First-principles data

| compound | space group | case | functional | remark | result |
|---|---|---|---|---|---|
| TiSi3C4 | P-4m2 | - | PBEsol | - | conduction-band effective mass 0.37 m_0 |
| Mg5Pd | P-62m | - | LDA | - | N(E) within ~0.2 eV of EF 0.370 states/eV per atom |
| MgLi2SiSe4 | Pmn21 | - | HSE06 | - | conduction-band effective mass 0.27 m_0 |
| Ca2PtSn | P4/mmm | - | PET-OMAD-S (machine-learned potential) | - | lowest zone-center optical phonon frequency (negative if imaginary) 68.81 1/cm |
| IrRuSc2 | Fm-3m | - | PET-OMAD-S (machine-learned potential) | without LO-TO splitting | highest phonon wavenumber at q = 0 (without LO–TO splitting) 272 1/cm |
| MnPdCuGe2 | I-4m2 | - | r²SCAN | - | net magnetization 0.77 μB/atom |
| BaSr3H6Br2 | Cm | - | AFQMC | - | cohesive energy 3.104 eV/atom |
| Cd4ZnS2Se3 | Imm2 | - | PET-OMat-S (machine-learned potential) | - | polycrystalline shear modulus in the Voigt-Reuss-Hill approximation 17.89 GPa; aggregate Young's modulus Y (VRH) 47.89 GPa; Poisson's ratio (Voigt–Reuss–Hill average) 0.338; speed of sound (longitudinal, polycrystalline) 3.817 km/s; vt (polycrystal) 1.887 km/s; Debye temperature (elastic) 210.3 K |
| Al3GaN4 | P-43m | +0.75% equibiaxial strain in (001) | r²SCAN | - | lowest zone-center optical phonon frequency (negative if imaginary) 242.3 1/cm; lattice thermal conductivity at 300 K, averaged over x, y and z 122.5 W/m·K; phonon thermal conductivity perpendicular to the c-axis at 300 K 122.6 W/m·K; c-axis κ_lat at 300 K 122.1 W/m·K; κl,avg (300 K, no isotope scattering) 128.3 W/m·K |
| CoRuScZr | P4mm | -1.2% equibiaxial strain in (100) | HSE06 | - | cell volume per atom 15.9 Å³/atom |
| Be3ZnS3Se | R3m | - | PBEsol | - | hole effective mass (harmonic mean over directions) 0.428 m_0; polycrystalline shear modulus in the Voigt-Reuss-Hill approximation 50.36 GPa; aggregate Young's modulus Y (VRH) 126.2 GPa; c11 155.4 GPa; c12 48.66 GPa |
| LaNa2Te4Y | P2/m | - | r²SCAN | - | cell volume per atom 33.4 Å³/atom |
| IrLa6O12 | R-3 | +1.6% [0001] uniaxial strain | MACE-MPA-0+D3(BJ) (machine-learned potential) | - | cell volume per atom 16.0 Å³/atom |
| CaCoP2Rh | I-4m2 | [110], [001] shear strain component = +1.5% | HSE06 | doubtful: the cells may differ in a second way, such as a distortion that only some of them made, so their differences needn't come from the stated change | N(E) within ~0.2 eV of EF 0.321 states/eV per atom; electron spin polarization in an energy window around EF -0.33 %; largest on-site spin moment 1.660 μ_B; energy relative to the unstrained structure -1.789 meV/atom; shearing stress 0.794 GPa |
| CdSeTe2Zn2 | P3m1 | - | PET-MAD-S 1.6 (machine-learned potential) | - | c44 17.36 GPa; Poisson's ratio (Voigt–Reuss–Hill average) 0.311; speed of sound (longitudinal, polycrystalline) 3.578 km/s; vt (polycrystal) 1.875 km/s; Debye temperature (elastic) 204.2 K |
| Cd2Cs2SSe2 | C2/m | - | r²SCAN | - | E_f -1.11 eV/atom |
| BGaNP | P3m1 | -1.2% equibiaxial strain in (0001) | PBEsol | - | conduction-band effective mass 0.24 m_0 |
| InN3ScY | P3m1 | - | PET-MAD-S 1.6 (machine-learned potential) | - | E_f -1.37 eV/atom |
| PtSi2 | Fm-3m | - | PBEsol | doubtful | avg. Fermi velocity vF 6.771 10⁵ m/s |
| Ba2Cd3Ge4Mg | C222 | +0.5% equibiaxial strain in (001) | PBEsol | - | lowest zone-center optical phonon frequency (negative if imaginary) 31.16 1/cm |
| InAu2Sb | Pm | - | PBEsol | - | N(E) within ~0.2 eV of EF 0.393 states/eV per atom; avg. Fermi velocity vF 9.046 10⁵ m/s |
| BaFGeSc | P4/nmm | - | SevenNet-0 (machine-learned potential) | without LO-TO splitting | highest phonon wavenumber at q = 0 (without LO–TO splitting) 247 1/cm |
| NiZn5 | R32 | - | PBEsol+DMFT | - | maximum long-time d-shell magnetic moment in the paramagnetic phase 0.034 μ_B; largest instantaneous d-electron local moment 0.870 μ_B; mass enhancement factor 1.096 |
| CoLuOP | P4/nmm | - | PBEsol | - | lowest zone-center optical phonon frequency (negative if imaginary) 71.29 1/cm |
| BaMg2N2 | P-3m1 | at 6 GPa | PET-OMat-S+D3(BJ) (machine-learned potential) | - | cell volume per atom 14.8 Å³/atom |
| LuNa2S3ScSe | Pm | - | MACE-MPA-0 (machine-learned potential) | - | lowest zone-center optical phonon frequency (negative if imaginary) 82.78 1/cm |
| NiSn | P63/mmc | lattice fixed to that of AuSn | r²SCAN | - | ⟨dNN⟩ 2.838 Å; average distance from the Ni site to its 8 nearest neighbors 2.858 Å |
| CsF6NaPb | P312 | - | r²SCAN | - | a 5.920 Å; lattice parameter c 6.332 Å; crystal density 4.122 g/cm³; ⟨dNN⟩ 2.208 Å |
| CuLuSn | P63mc | - | BEEF-vdW | - | cell volume per atom 21.2 Å³/atom |
| AlMoRh | I4mm | - | HSEsol | - | calculated energy band gap 0.00 eV |
| Al2BGaN4 | I-42m | at 6 gigapascals | LDA | - | calculated energy band gap 3.07 eV |
| WCo5 | P-62m | on the lattice of CuCo5 | PET-OMat-S (machine-learned potential) | without LO-TO splitting | highest phonon wavenumber at q = 0 (without LO–TO splitting) 295 1/cm |